Q: What does DFT (r2SCAN) give for aluminum segregated at the Cu(001)∥TiN(001) coincidence interface (interfacial solute density of one atom per 0.83 nm², 13:9 surface cells in coincidence at 33.7°, TiN side strained by 1.5% and 1.5%) (remark: not checked against measurements; an idealized interface, with no sites tried inside the TiN)?
A: The ΔE$_{seg}$^s, bulk Cu substitutional site → Cu fracture surface (negative if segregation is favored) is -0.09 eV.

Q: What does DFT (r2SCAN) give for Zn at the Cu(111)/β-Si$_{3}$N$_{4}$(0001) coincidence interface (interfacial solute density of one atom per 0.50 nm², 9:1 surface cells in coincidence at 0°, Si$_{3}$N$_{4}$ side strained by -0.3% and -0.3%) (remark: not checked against measurements; an idealized interface, with no sites tried inside the Si3N4; the conductor would break within itself first; the fracture surfaces are metastable; includes a transfer of charge that parted faces wouldn't have)?
A: The ΔE$_{seg}$^s, bulk Cu substitutional site → Si$_{3}$N$_{4}$ fracture surface (negative if segregation is favored) is 0.01 eV.

Task: estimate the DFT (r2SCAN) result for Ti impurity at the coincidence-matched Cu(111)/Ta(110) (bcc) heterointerface (area per solute 0.78 nm², surface cell ratio 14:10, relative rotation 10.2°, residual Ta strain 3.1% / -2.7%) (remark: not checked against measurements; an idealized interface, with no sites tried inside the Ta; the conductor would break within itself first).
Answer: E(solute on Ta fracture surface) − E(substitutional solute in bulk Cu) 0.33 eV

Task: estimate the DFT (r2SCAN) result for Ag at the Cu(111)/3C-SiC(111) coincidence interface with Si-terminated SiC (interfacial solute density of one atom per 0.72 nm², 13:9 surface cells in coincidence at 13.9°, SiC side strained by -1.4% and -1.4%) (remark: not checked against measurements; an idealized interface, with no sites tried inside the SiC; the conductor would break within itself first).
Answer: ΔE$_{seg}$^s, bulk Cu substitutional site → Cu fracture surface (negative if segregation is favored) -0.58 eV

Q: What does DFT (r2SCAN) give for Al at the Σ11 (113)[1-10] symmetric tilt grain boundary in fcc Cu (one solute atom per 0.85 nm²) (remark: not checked against measurements)?
A: The surface segregation energy from a substitutional site in bulk Cu, solute left at its as-cleaved site (negative if bound) is -0.07 eV.

Q: What does r2SCAN+rVV10 give for Si at the coincidence interface of Cu(111) with two sheets of graphene (one solute atom per 0.66 nm², matched at 12:13 surface cells, rotated by 16.1°, graphene strained by -1.5% and -1.5%) (remark: not checked against measurements; an idealized interface, with no sites tried inside the graphene)?
A: The free-surface segregation energy from a substitutional site in bulk Cu (negative if bound) (solute on the graphene fracture surface) is 4.67 eV.

Task: estimate the DFT (r2SCAN) result for Sn solute at the CSL-matched Cu(111)‖Ti(0001) interface (area per solute 0.66 nm², surface cell ratio 4:3, relative rotation 30°, residual Ti strain -0.6% / -0.6%) (remark: not checked against measurements; an idealized interface, with no sites tried inside the Ti; the conductor would break within itself first).
Answer: ΔE$_{seg}$^s, bulk Cu substitutional site → Cu fracture surface (negative if segregation is favored) -1.51 eV

Q: What does DFT (r2SCAN) give for Ru at the coincidence interface of Cu(111) with Ta-terminated WC-type TaN(0001) (one solute atom per 0.66 nm², matched at 4:3 surface cells, rotated by 30°, TaN strained by -0.6% and -0.6%) (remark: not checked against measurements; an idealized interface, with no sites tried inside the TaN; the host has moments that may be an artifact; the conductor would break within itself first)?
A: The ΔE$_{seg}$^s, bulk Cu substitutional site → Cu fracture surface (negative if segregation is favored) is 0.15 eV.

Task: estimate the r2SCAN+rVV10 result for S at the coherent interface of Cu(111) with two sheets of h-BN (one solute atom per 0.66 nm², matched at 1:1 surface cells, rotated by 0°, BN strained by 0.7% and 0.7%) (remark: not checked against measurements; an idealized interface, with no sites tried inside the BN; includes a transfer of charge that parted faces wouldn't have).
Answer: ΔE$_{seg}$^s, bulk Cu substitutional site → BN fracture surface (negative if segregation is favored) 1.75 eV

Q: What does DFT (r2SCAN) give for Ti at the Cu(111)/α-Al$_{2}$O$_{3}$(0001) coincidence interface with O-terminated α-Al$_{2}$O$_{3}$ (interfacial solute density of one atom per 0.72 nm², 13:4 surface cells in coincidence at 13.9°, Al$_{2}$O$_{3}$ side strained by -4.2% and -4.2%) (remark: not checked against measurements; an idealized interface, with no sites tried inside the Al2O3; a lower, rearranged form isn't counted; the host has moments that may be an artifact; the conductor would break within itself first; the fracture surfaces are metastable; the bare oxygen-rich face may have a lower form)?
A: The ΔE$_{seg}$^s, bulk Cu substitutional site → Cu fracture surface (negative if segregation is favored) is -0.19 eV.

Q: What does DFT (r2SCAN) give for Co at the coincidence interface of Cu(111) with N-terminated wurtzite AlN(000-1) (one solute atom per 0.72 nm², matched at 13:9 surface cells, rotated by 13.9°, AlN strained by -2.2% and -2.2%) (remark: not checked against measurements; an idealized interface, with no sites tried inside the AlN; the fracture surfaces are metastable; the conductor would break within itself first; includes a transfer of charge that parted faces wouldn't have)?
A: The ΔE$_{seg}$^s, bulk Cu substitutional site → AlN fracture surface (negative if segregation is favored) is -1.63 eV.